Q: What does PBEsol (partly with r2SCAN force constants) + T-matrix and Boltzmann transport give for Cl at the C position in beta-silicon carbide (1×10²⁰ cm⁻³ of defects in the +3 charge state, neglecting phonon-carrier scattering) (remark: the same calculation in r2SCAN missed its lab check on dopants that give free carriers; the defect's scattering is probably a little low; from a small supercell, whose images affect the defect strongly)?
A: The average inverse relaxation time for phonon-defect scattering at 2 THz is 0.20 ns⁻¹, the average inverse relaxation time for phonon-defect scattering at 3 THz is 1.2 ns⁻¹, the average inverse relaxation time for phonon-defect scattering at 4 THz is 5.8 ns⁻¹, the average inverse relaxation time for phonon-defect scattering at 6 THz is 180 ns⁻¹, the average inverse relaxation time for phonon-defect scattering at 8 THz is 140 ns⁻¹ and the average inverse relaxation time for phonon-defect scattering at 12 THz is 85 ns⁻¹.

Q: What does r2SCAN + T-matrix and Boltzmann transport give for Y at the Ga position in α-gallium(III) oxide (charge state 0, 1×10²⁰ defects per cm³) (remark: this method missed its lab check)?
A: The average inverse relaxation time for phonon-defect scattering at 1.5 THz is 0.93 ns⁻¹, the average inverse relaxation time for phonon-defect scattering at 2 THz is 3.8 ns⁻¹, the average inverse relaxation time for phonon-defect scattering at 3 THz is 67 ns⁻¹, the average inverse relaxation time for phonon-defect scattering at 4 THz is 86 ns⁻¹, the average inverse relaxation time for phonon-defect scattering at 6 THz is 40 ns⁻¹ and the average inverse relaxation time for phonon-defect scattering at 8 THz is 87 ns⁻¹.